Compound; Symmetry; Case; Theory; Remark; Solute-vacancy binding energy (positive if they attract) [eV]
N1 Zr1; Fm-3m; vacancy-mediated migration of Ca, on the Zr sublattice, in a pair with one Zr vacancy; RPBE on r2SCAN geometries; not checked against measurements; 0.03
Al3 Nb1; I4/mmm; vacancy-mediated migration of La, on the Al sublattice, in a pair with one Al vacancy; PBEsol on r2SCAN geometries; not checked against measurements; 1.21
Si2 Ti1; Fddd; vacancy-mediated migration of Rh, Rh substituting for Si with an Si vacancy as the initial state, lowest-energy solute-vacancy complex placing Rh on an Ti site, a < b < c setting; DFT (r2SCAN); "not checked against measurements; the host rearranges differently round the pair and the lone vacancy"; 1.30
Nb1 Si2; P6222; vacancy-mediated migration of Mg, on the Si sublattice, in a pair with one Si vacancy; PBEsol on r2SCAN geometries; not checked against measurements; 0.16